Simulation summary

[DFT (r2SCAN)] MgPt [P213], (201) surface: surface energy = 1.2 J m⁻²
[DFT (r2SCAN)] orthorhombic Al8FeMn2 [Cmcm]: shear elastic modulus = 79 GPa, elastic modulus = 189 GPa